W(110), with half a layer of O in threefold hollows (2×1), reaction Ru(tmm)(CO)3 → C7H5O3Ru* + H* (by C-H scission, on the surface's metal atoms; Ru(tmm)(CO)3 = tricarbonyl(trimethylenemethane)ruthenium), 1.13 nm² cell
functional: RPBE//r²SCAN+rVV10
remark: not checked against measurements
final-state energy with products adsorbed, relative to reactants at infinite separation: 1.03 eV